{"compound": "quartz-type GeO₂", "system": "titanium on the germanium site (Ti_Ge), charge +1, spin 1/2, about C1 symmetry, nucleus: O with 1 Ge at 1.85 Å and 1 Ti at 1.99 Å, with the most spin", "method": "PBEsol on HSE06 geometries", "remark": "a lower, rearranged state exists", "isotropic part of the ¹⁷O hyperfine tensor [MHz]": -17.4, "¹⁷O anisotropic hfi parameter (A∥ − a)/2 [MHz]": -75.6, "e²qQ/h for ¹⁷O [MHz]": -5.93, "spin density integrated over the atom's Voronoi cell [electrons]": 0.525}
{"compound": "α-cristobalite SiO2(101) with 4.9 single silanols per nm²", "system": "reaction O-H* + SiH2Me2 → O-SiHMe2* + H2 (first ligand exchange), 1.63 nm² cell", "method": "r2SCAN+rVV10", "remark": "not checked against measurements", "energy change on reactant adsorption (adsorbed minus separated) [eV]": -0.40, "overall reaction energy ΔE (isolated reactants → isolated products) [eV]": -1.23, "relative energy of the adsorbed product state before desorption (separated reactants = 0) [eV]": -1.27, "gaseous product desorption energy [eV]": 0.04}
{"compound": "bare (010) face of beta-Ga₂O₃", "system": "Cl atom (bonded to Mo, and to Ga of the surface; one of 2 alike) of intact adsorbed MoO2Cl2, θ = 0.73 nm⁻²", "method": "HSE06 ΔSCF on r2SCAN+rVV10 geometries", "remark": "its lab check passed, but had no case like this; the surface is metastable, as it has a lower form; at best metastable, as a reacted form is lower", "binding energy Eb of the chlorine 2p3/2 level with respect to the vacuum level of the surface without adsorbates (calibrated to one measured line) [eV]": 204.68}
{"compound": "zinc-blende GaAs", "space_group": "F-43m", "system": "gold on the gallium site (Au_Ga), charge +1, spin 3/2, about C3v symmetry, nucleus: As with 3 Ga at 2.46 to 2.47 Å and 1 Au at 2.53 Å, 2.53 Å from the atom with the most spin", "method": "DD-PBE0 on HSE06 geometries", "remark": "the ground state is unsure; rough, as it's sensitive to the k-mesh", "CQ(⁷⁵As) [MHz]": 76.2}